Computed values

## LuNi5 in P6/mmm
PBE results
magnetic moment: 0.3 μB per atom

## AcCl6Y in P-6
r2SCAN+rVV10 results
formation energy from the elements: -2.8 eV/atom

## Re3N in P-6m2
r2SCAN results
formation energy from the elements: -0.1 eV/atom

## LiNiPtGa4 in P4/mmm
PBE results
D_calc: 8.56 g/cc
ΔE vs. competing phases: -16 meV/atom
energy of cohesion: 3.72 eV/atom
DOS at the Fermi level: 0.35 per eV per atom